With HSE06, we obtain for RbInI$_{2}$ (space group R$\bar{3}$m, no. 166) a calculated minimum direct band gap of 3.22 eV, a calculated band gap in the presence of spin-orbit coupling of 3.11 eV and a calculated direct gap E$_{g}$,dir with spin-orbit coupling included of 3.11 eV.
Calculations on UCm$_{2}$N$_{4}$ (space group Pbam, no. 55) with HSE06 yield a calculated minimum direct band gap of 2.66 eV and a calculated band gap in the presence of spin-orbit coupling of 2.06 eV.